Simulation summary

## tetragonal potassium thallium indium selenide KTlIn₂Se₄ (I422, tetragonal), temperature: 600, bands: hse06, carriers: electrons, doping: 19
r2SCAN's bands fitted to HSE06's (with spin-orbit coupling) results
E_g used (HSE06+SOC): 2.62 eV

## orthorhombic NaInSb₃As (Pnma, orthorhombic), temperature: 600, bands: hse06, carriers: electrons, doping: 19
r2SCAN's bands fitted to HSE06's (with spin-orbit coupling) results
E_g used (HSE06+SOC): 0.67 eV

## rhombohedral Bi₃SbS₆ (R3̄m, rhombohedral), temperature: 900, bands: hse06, carriers: holes, doping: 19
r2SCAN's bands fitted to HSE06's (with spin-orbit coupling) results
E_g used (HSE06+SOC): 0.43 eV

## cubic triberyllium diphosphide (Be₃P₂) (P2₁3, cubic), temperature: 300, bands: hse06, carriers: electrons, doping: 19
r2SCAN's bands fitted to HSE06's (with spin-orbit coupling) results
E_g used (HSE06+SOC): 1.64 eV

## hexagonal antiperovskite Ba₃BiN, temperature: 900, bands: hse06, carriers: holes, doping: 19
r2SCAN's bands fitted to HSE06's (with spin-orbit coupling) results
E_g used (HSE06+SOC): 1.02 eV

## pyrite-type magnesium ditelluride, temperature: 600, bands: hse06, carriers: electrons, doping: 19
r2SCAN's bands fitted to HSE06's (with spin-orbit coupling) results
E_g used (HSE06+SOC): 1.73 eV

## orthorhombic diyttrium tritelluride (Y₂Te₃) (Immm, orthorhombic), temperature: 300, bands: hse06, carriers: electrons, doping: 19
r2SCAN's bands fitted to HSE06's (with spin-orbit coupling) results
E_g used (HSE06+SOC): 0.58 eV

## orthorhombic GaSbTe (Pnma, orthorhombic), temperature: 600, bands: hse06, carriers: electrons, doping: 19
r2SCAN's bands fitted to HSE06's (with spin-orbit coupling) results
E_g used (HSE06+SOC): 0.79 eV

## cubic mercury zinc gallium oxide HgZnGa₄O₈ (F4̄3m, cubic), temperature: 300, bands: hse06, carriers: electrons, doping: 19
r2SCAN's bands fitted to HSE06's (with spin-orbit coupling) results
E_g used (HSE06+SOC): 2.84 eV